transition-state theory on r2SCAN+rVV10 run on chlorinated (-111) surface of monoclinic HfO2 with terminal and bridging Cl coverages of 2.3 and 6.9 nm⁻², respectively, tetrakis(tert-butoxo)hafnium adsorbed, simulation cell cross-section 1.31 nm² (remark: not checked against measurements; includes the strain of a crowded layer) finished: k_B T² d ln k_des/dT for molecular desorption at 250 °C = 0.87 eV, log10 of the pre-exponential for desorption of the adsorbed molecule without reaction, in s⁻¹, at 250 °C = 19.2, log10(k_des/s⁻¹) for molecular desorption at 150 °C = 8.8, log10(k_des/s⁻¹) for molecular desorption at 250 °C = 10.8, log10(k_des/s⁻¹) for molecular desorption at 350 °C = 12.2, log10(k_des/s⁻¹) for molecular desorption at 450 °C = 13.1